Computed values

Within r2SCAN, a dilute Pd solute in Hf8C4N (R-3m) is found to have an E_sol(Pd) of 1.28 eV, a dissolution energy of palladium at saturation of 2.82 eV and a volume change per Pd solute atom of -3.7 Å³.

A dilute Pd solute in NbRe (Cmmm) was studied in r2SCAN, where its E_sol(Pd) equals 0.65 eV, its dissolution energy of palladium at saturation equals 1.10 eV and its volume change per Pd solute atom equals 0.7 Å³.

Within r2SCAN, a dilute Pd solute in Hf2GaN (P63/mmc) is found to have an E_sol(Pd) of -0.33 eV, a dissolution energy of palladium at saturation of 0.71 eV and a volume change per Pd solute atom of 1.3 Å³.

Pd at infinite dilution in Zr3Si2 (P4/mbm) was studied in r2SCAN, where its E_sol(Pd) equals -0.35 eV, its dissolution energy of palladium at saturation equals 0.70 eV and its volume change per Pd solute atom equals 4.1 Å³.